Calculated properties

At the PBE0-D3(BJ)//ωB97X-D3(BJ) level, the electron-impact fragmentation of SF4Br gas into the cation SF3Br⁺ and the atomic anion F⁻ (remark: not checked against measurements; a species has a lower, rearranged form; the neutral has a lower form) shows a reaction threshold energy from thermochemistry at 0 K of 8.12 eV. According to RPBE//rev-vdW-DF2, the reaction acac* → CH3C(CH)O* + CH3CO* on Mo(110) (acac: acetylacetonate) has a transition-state energy relative to the adsorbed reactant of 0.41 eV. According to r2SCAN ΔSCF, the O atom (of those within 4 Å) whose 1s level changes most at an O vacancy holding two H (charge 0) in non-crystalline In–Ga–Zn oxide with [In]:[Ga]:[Zn] = 4:2:3 (remark: not checked against measurements; a learned potential made the glass) has a mean O 1s core-level binding-energy shift over 5 sites (relative to the O mean in the defect-free film) of -0.44 eV, an E_b(O 1s, lowest of 5 sites) − E_b(O 1s, defect-free film mean) of -0.73 eV, a highest O 1s core-level shift among 5 sites, relative to the mean O 1s binding energy of the defect-free film of 0.05 eV and a 1σ spread of the O 1s core-level binding-energy shift over 5 sites of 0.34 eV. According to scalar-relativistic PBE0, a free pair of neutral argon and yttrium atoms (lowest-lying state found, measured from the free-atom dissociation limit) (remark: not checked against measurements) has an interaction potential at an internuclear distance of 1.2 Å of 64.98 eV, an interaction potential at an internuclear distance of 1.3 Å of 45.22 eV, an interaction potential at an internuclear distance of 1.4 Å of 31.69 eV, an interaction potential at an internuclear distance of 1.5 Å of 22.29 eV, an interaction potential at an internuclear distance of 1.6 Å of 15.68 eV and an interaction potential at an internuclear distance of 1.8 Å of 7.676 eV.